Calculated properties

tetragonal HfO2 (P42/nmc), clamped to the polar phase's (001) plane at +1% biaxial strain, in its own lowest orientation; DFT-LDA (remark: the same calculation in r2SCAN+rVV10 missed its lab check; linear only in small fields; functionals disagree widely); one third of the trace of the static dielectric tensor at fixed strain 101.8; clamped static out-of-plane κ for a fourfold axis lying in the film plane 133.9; minimum principal value of the static relative permittivity tensor at fixed strain 17.4; intermediate principal static κ at fixed strain 133.9; highest principal static relative permittivity at constant strain 154.1
polar o-ZrO2 with 12.5% of the cations replaced by Er and 3.12% of the O sites left vacant as compensation, stress-free, one quasi-random Zr28Er4O62 cell; r²SCAN+rVV10 (remark: a more distorted form of the stress-free polar phase is lower); one third of the trace of the static dielectric tensor at fixed strain 25.2; ε11^S (static, a = long axis) 20.5; b-axis static k value at fixed strain 25.0; static dielectric constant parallel to the polarization axis c at constant strain 30.1
TiO2 with a rutile-type crystal structure, (100) film strained 25% of the way to the lattice of RhO2, space group Pnnm, the ideal rutile cell's axes, single domain at 0 K and fixed strain; DFT-LDA (remark: the same calculation in r2SCAN+rVV10 missed its lab check; functionals disagree on whether it's polar; undoped rutile TiO2 comes out much too soft); directionally averaged static relative permittivity εr 362; out-of-plane ε(0) 251; εs along a 251; static permittivity in the b direction 233; static dielectric constant along c 600
monoclinic (P21/c) HfO2 with In on 12.5% of the cation sites and Ta on 12.5% of the cation sites, stress-free, one quasi-random Hf24In4Ta4O64 cell; DFT (r2SCAN); one third of the trace of the static dielectric tensor at fixed strain 18.6; minimum principal value of the static relative permittivity tensor at fixed strain 15.2; intermediate principal static κ at fixed strain 19.6; highest principal static relative permittivity at constant strain 21.1
Ca-doped monoclinic HfO2 (P21/c) with Ca on 3.12% of cation sites and charge-compensating vacancies on 1.56% of O sites, clamped to the polar phase's (111) plane at 0% biaxial strain, in its own lowest orientation, one quasi-random Hf31CaO63 cell; DFT (PBEsol) (remark: not checked against measurements; the monoclinic phase is strongly distorted); one third of the trace of the static dielectric tensor at fixed strain 25.5; static permittivity normal to the film at fixed strain, with its long axis at about 55° to the film's normal, its twofold axis at about 55° to the film's normal and the normal within its acute angle 20.8; mean optical dielectric constant 4.87; minimum principal value of the static relative permittivity tensor at fixed strain 16.0; intermediate principal static κ at fixed strain 22.8; highest principal static relative permittivity at constant strain 37.6
Gd-doped tetragonal (P42/nmc) HfO2 with Gd on 6.25% of cation sites and compensating vacancies on 1.56% of O sites, clamped to the polar phase's (001) plane at +3% biaxial strain, in its own lowest orientation, one quasi-random Hf30Gd2O63 cell; DFT (PBEsol) (remark: the same calculation in r2SCAN+rVV10 missed its lab check; the tetragonal cell is distorted, and is tetragonal only on average); one third of the trace of the static dielectric tensor at fixed strain 28.3; clamped static out-of-plane κ for a fourfold axis lying in the film plane 28.3; minimum principal value of the static relative permittivity tensor at fixed strain 18.2; intermediate principal static κ at fixed strain 28.0; highest principal static relative permittivity at constant strain 38.6
rutile-phase TiO2 with 1 magnesium substituted for titanium and 1 interstitial magnesium for every 16 formula units, lowest arrangement found, stress-free, space group Cm, the ideal rutile cell's axes a ≤ b, single domain at 0 K and fixed strain; DFT (PBEsol) (remark: the same calculation in r2SCAN+rVV10 missed its lab check; the rutile cell can't hold a distortion that may lower it; undoped rutile TiO2 comes out much too soft); directionally averaged static relative permittivity εr 73.8; εs along a 66.7; static permittivity in the b direction 65.2; static dielectric constant along c 89.6
Sr-W co-doped m-ZrO2 (P21/c), 3.12 cat% Sr and 3.12 cat% W, stress-free, one quasi-random Zr30SrWO64 cell; hybrid DFT (HSE06); one third of the trace of the static dielectric tensor at fixed strain 20.3; minimum principal value of the static relative permittivity tensor at fixed strain 16.7; intermediate principal static κ at fixed strain 21.1; highest principal static relative permittivity at constant strain 23.0
Mg-doped tetragonal (P42/nmc) Hf0.5Zr0.5O2 with Mg on 3.12% of cation sites and compensating vacancies on 1.56% of O sites, clamped to the polar phase's (111) plane at +1% biaxial strain, in its own lowest orientation, one quasi-random Zr16Hf15MgO63 cell; r²SCAN+rVV10 (remark: this method missed its lab check; the tetragonal cell is distorted, and is tetragonal only on average); one third of the trace of the static dielectric tensor at fixed strain 35.6; static εzz at fixed strain, z along the film normal and the fourfold axis at about 55° to z 32.5; minimum principal value of the static relative permittivity tensor at fixed strain 19.7; intermediate principal static κ at fixed strain 40.9; highest principal static relative permittivity at constant strain 46.3
Gd,Ti-codoped t-HfO2 (P42/nmc) with 12.5% Gd and 6.25% Ti on the cation sublattice and 3.12% of O sites vacant for charge compensation, stress-free, one quasi-random Hf26Gd4Ti2O62 cell; DFT-LDA (remark: the same calculation in r2SCAN+rVV10 missed its lab check; the tetragonal cell is distorted, and is tetragonal only on average; nearer to cubic than to tetragonal); one third of the trace of the static dielectric tensor at fixed strain 23.5; minimum principal value of the static relative permittivity tensor at fixed strain 20.8; intermediate principal static κ at fixed strain 23.9; highest principal static relative permittivity at constant strain 25.8
tetragonal ZrO2 (P42/nmc), clamped to the polar phase's (101) plane at -3% biaxial strain, in its own lowest orientation; DFT (PBEsol) (remark: the same calculation in r2SCAN+rVV10 missed its lab check); one third of the trace of the static dielectric tensor at fixed strain 36.6; static εzz at fixed strain, z along the film normal and the fourfold axis at about 45° to z 39.5; minimum principal value of the static relative permittivity tensor at fixed strain 18.8; intermediate principal static κ at fixed strain 38.5; highest principal static relative permittivity at constant strain 52.5
perovskite BaTiO3 with 1 Ga for Ti and 1 Nb for Ti in 8 formula units, lowest arrangement found, stress-free, space group Cm, pseudocubic axes a ≤ b ≤ c, single domain at 0 K and fixed strain; DFT-LDA (remark: the same calculation in r2SCAN+rVV10 missed its lab check; the cell is polar, so this may be a frozen ferroelectric's response); directionally averaged static relative permittivity εr 88.5; εs along a 101; static permittivity in the b direction 101; static dielectric constant along c 62.5
P21/c Hf0.5Zr0.5O2 co-doped with 6.25% Sc on the cation sublattice and 3.12% F on the anion sublattice, stress-free, one quasi-random Hf15Zr15Sc2O62F2 cell; DFT (PBEsol); one third of the trace of the static dielectric tensor at fixed strain 19.0; minimum principal value of the static relative permittivity tensor at fixed strain 15.8; intermediate principal static κ at fixed strain 19.8; highest principal static relative permittivity at constant strain 21.3
polar orthorhombic (Pca21) ZrO2 with Ge on 12.5% of the cation sites, with the dopants clustered on neighbouring sites, stress-free, Zr28Ge4O64 cell; hybrid DFT (HSE06); one third of the trace of the static dielectric tensor at fixed strain 26.8; ε11^S (static, a = long axis) 20.2; b-axis static k value at fixed strain 27.6; static dielectric constant parallel to the polarization axis c at constant strain 32.6
perovskite SrTiO3 with 3 Ba for Sr in 4 formula units, lowest arrangement found, (111) film clamped to the lattice of SrRuO3, space group Pm, pseudocubic axes a ≤ b ≤ c, single domain at 0 K and fixed strain; r²SCAN+rVV10 with PBEsol's Born charges and ε∞ (remark: this method missed its lab check; functionals disagree over twofold along one direction; for one orientation of the dopants; the cell is polar, so this may be a frozen ferroelectric's response; omits the quantum motion that keeps real SrTiO3 non-polar); directionally averaged static relative permittivity εr 86.9; out-of-plane ε(0) 63.5; εs along a 89.8; static permittivity in the b direction 85.5; static dielectric constant along c 85.5
tetragonal (P42/nmc) Hf0.5Zr0.5O2 with Ga on 6.25% of the cation sites and compensating vacancies on 1.56% of the O sites, clamped to the polar phase's (111) plane at +1% biaxial strain, in its own lowest orientation, one quasi-random Hf15Zr15Ga2O63 cell; DFT-LDA (remark: the same calculation in r2SCAN+rVV10 missed its lab check; the tetragonal cell is distorted, and is tetragonal only on average); one third of the trace of the static dielectric tensor at fixed strain 35.0; static εzz at fixed strain, z along the film normal and the fourfold axis at about 55° to z 31.9; minimum principal value of the static relative permittivity tensor at fixed strain 20.3; intermediate principal static κ at fixed strain 39.4; highest principal static relative permittivity at constant strain 45.3
rutile-phase TiO2 doped substitutionally with 1 Pb in place of Ti and interstitially with 2 H per 8 formula units, lowest arrangement found, stress-free, space group Cm, the ideal rutile cell's axes a ≤ b, single domain at 0 K and fixed strain; DFT (PBEsol) (remark: the same calculation in r2SCAN+rVV10 missed its lab check; undoped rutile TiO2 comes out much too soft); directionally averaged static relative permittivity εr 41.2; εs along a 39.0; static permittivity in the b direction 43.9; static dielectric constant along c 40.8
polar orthorhombic (Pca21) ZrO2 with Ti on 6.25% of the cation sites, (111) film at -2% biaxial strain, one quasi-random Zr30Ti2O64 cell; DFT-LDA (remark: not checked against measurements); one third of the trace of the static dielectric tensor at fixed strain 24.8; static dielectric constant normal to the film at fixed strain 26.2; mean optical dielectric constant 5.65; ε11^S (static, a = long axis) 21.5; b-axis static k value at fixed strain 26.7; static dielectric constant parallel to the polarization axis c at constant strain 26.2
Al-doped tetragonal (P42/nmc) ZrO2 with Al on 6.25% of cation sites and compensating vacancies on 1.56% of O sites, clamped to the polar phase's (111) plane at -2% biaxial strain, in its own lowest orientation, one quasi-random Zr30Al2O63 cell; r²SCAN+rVV10 (remark: this method missed its lab check); one third of the trace of the static dielectric tensor at fixed strain 47.0; static εzz at fixed strain, z along the film normal and the fourfold axis at about 55° to z 64.9; minimum principal value of the static relative permittivity tensor at fixed strain 19.2; intermediate principal static κ at fixed strain 37.5; highest principal static relative permittivity at constant strain 84.4
tetragonal polymorph of ZrO2 (P42/nmc) with 6.25% of its cation sites taken by La and 3.12% by Mo, stress-free, one quasi-random Zr29La2MoO64 cell; DFT (r2SCAN) (remark: the same calculation in r2SCAN+rVV10 missed its lab check); one third of the trace of the static dielectric tensor at fixed strain 43.8; minimum principal value of the static relative permittivity tensor at fixed strain 23.0; intermediate principal static κ at fixed strain 50.7; highest principal static relative permittivity at constant strain 57.7
rocksalt MgO, (111) film at +1% biaxial strain, space group R-3m, pseudocubic axes a ≤ b ≤ c, single domain at 0 K and fixed strain; DFT-LDA (remark: not checked against measurements; r2SCAN+rVV10 misses the rise in permittivity seen in real (Be,Mg)O films); directionally averaged static relative permittivity εr 9.88; out-of-plane ε(0) 9.86; εs along a 9.88; static permittivity in the b direction 9.88; static dielectric constant along c 9.88
perovskite SrTiO3 with 2 La for Sr and 1 Sr vacancy in 8 formula units, lowest arrangement found, stress-free, space group P-4m2, pseudocubic axes a ≤ b ≤ c, single domain at 0 K and fixed strain; r²SCAN+rVV10 with PBEsol's Born charges and ε∞ (remark: this method missed its lab check; a very soft mode makes the permittivity uncertain along one axis; functionals disagree over twofold along one direction; omits the quantum motion that keeps real SrTiO3 non-polar); directionally averaged static relative permittivity εr 477; εs along a 457; static permittivity in the b direction 457; static dielectric constant along c 520
polar orthorhombic (Pca21) HfO2 with Sc on 12.5% of the cation sites and compensating vacancies on 3.12% of the O sites, (111) film at +2% biaxial strain, one quasi-random Hf28Sc4O62 cell; DFT (r2SCAN) (remark: not checked against measurements); one third of the trace of the static dielectric tensor at fixed strain 24.3; static dielectric constant normal to the film at fixed strain 22.7; mean optical dielectric constant 4.62; ε11^S (static, a = long axis) 21.0; b-axis static k value at fixed strain 24.6; static dielectric constant parallel to the polarization axis c at constant strain 27.4
polar o-ZrO2 with 6.25% of the cations replaced by Fe and 1.56% of the O sites left vacant as compensation, stress-free, one quasi-random Zr30Fe2O63 cell; DFT (r2SCAN); one third of the trace of the static dielectric tensor at fixed strain 27.4; ε11^S (static, a = long axis) 22.3; b-axis static k value at fixed strain 28.4; static dielectric constant parallel to the polarization axis c at constant strain 31.4
Ca-doped monoclinic Hf0.5Zr0.5O2 (P21/c) with Ca on 3.12% of cation sites and charge-compensating vacancies on 1.56% of O sites, clamped to the polar phase's (001) plane at +3% biaxial strain, in its own lowest orientation, one quasi-random Zr16Hf15CaO63 cell; DFT (r2SCAN) (remark: not checked against measurements); one third of the trace of the static dielectric tensor at fixed strain 19.3; out-of-plane static dielectric constant at constant strain, long and twofold axes lying in the film plane 20.9; mean optical dielectric constant 4.63; minimum principal value of the static relative permittivity tensor at fixed strain 16.5; intermediate principal static κ at fixed strain 20.3; highest principal static relative permittivity at constant strain 21.0
monoclinic ZrO2 of space group P21/c doped with Al (6.25% of cation sites) and Gd (6.25% of cation sites), compensated by vacancies on 3.12% of O sites, stress-free, one quasi-random Zr28Al2Gd2O62 cell; DFT (r2SCAN); one third of the trace of the static dielectric tensor at fixed strain 19.8; minimum principal value of the static relative permittivity tensor at fixed strain 17.6; intermediate principal static κ at fixed strain 20.2; highest principal static relative permittivity at constant strain 21.8
Cr-doped monoclinic HfO2 (P21/c) with Cr on 6.25% of cation sites and charge-compensating vacancies on 1.56% of O sites, stress-free, one quasi-random Hf30Cr2O63 cell; DFT (r2SCAN); one third of the trace of the static dielectric tensor at fixed strain 17.5; minimum principal value of the static relative permittivity tensor at fixed strain 14.7; intermediate principal static κ at fixed strain 17.9; highest principal static relative permittivity at constant strain 19.7
Al-substituted rutile TiO2 (8-f.u. supercell, 2 Al_Ti, 1 oxygen vacancy), lowest arrangement found, (001) film at -1% biaxial strain, space group Cm, the ideal rutile cell's axes a ≤ b, single domain at 0 K and fixed strain; DFT-LDA (remark: the same calculation in r2SCAN+rVV10 missed its lab check; undoped rutile TiO2 comes out much too soft); directionally averaged static relative permittivity εr 43.6; out-of-plane ε(0) 64.5; εs along a 33.1; static permittivity in the b direction 33.1; static dielectric constant along c 64.5
perovskite SrTiO3 with 3 Ba for Sr in 4 formula units, lowest arrangement found, (001) film clamped to the lattice of LaNiO3, space group P4mm, pseudocubic axes a ≤ b, single domain at 0 K and fixed strain; DFT-LDA (remark: the same calculation in r2SCAN+rVV10 missed its lab check; for one orientation of the dopants; the cell is polar, so this may be a frozen ferroelectric's response; omits the quantum motion that keeps real SrTiO3 non-polar); directionally averaged static relative permittivity εr 34.8; out-of-plane ε(0) 19.1; εs along a 42.7; static permittivity in the b direction 42.7; static dielectric constant along c 19.1
Ti-doped monoclinic HfO2 (P21/c) with 12.5% of cation sites substituted, clamped to the polar phase's (111) plane at -2% biaxial strain, in its own lowest orientation, one quasi-random Hf28Ti4O64 cell; DFT (r2SCAN) (remark: not checked against measurements; the monoclinic phase is strongly distorted); one third of the trace of the static dielectric tensor at fixed strain 26.0; static permittivity normal to the film at fixed strain, with its long axis at about 55° to the film's normal, its twofold axis at about 55° to the film's normal and the normal within its acute angle 25.9; mean optical dielectric constant 4.77; minimum principal value of the static relative permittivity tensor at fixed strain 15.9; intermediate principal static κ at fixed strain 25.2; highest principal static relative permittivity at constant strain 36.9
polar orthorhombic (Pca21) Hf0.5Zr0.5O2 with Al on 6.25% of the cation sites and compensating vacancies on 1.56% of the O sites, (001) film at -3% biaxial strain, one quasi-random Hf15Zr15Al2O63 cell; DFT-LDA (remark: not checked against measurements); one third of the trace of the static dielectric tensor at fixed strain 22.9; static dielectric constant normal to the film at fixed strain 27.3; mean optical dielectric constant 5.25; ε11^S (static, a = long axis) 18.7; b-axis static k value at fixed strain 22.5; static dielectric constant parallel to the polarization axis c at constant strain 27.3
Pb-doped monoclinic ZrO2 (P21/c) with Pb on 6.25% of cation sites and charge-compensating vacancies on 3.12% of O sites, stress-free, one quasi-random Zr30Pb2O62 cell; r²SCAN+rVV10; one third of the trace of the static dielectric tensor at fixed strain 21.2; minimum principal value of the static relative permittivity tensor at fixed strain 18.0; intermediate principal static κ at fixed strain 21.9; highest principal static relative permittivity at constant strain 23.8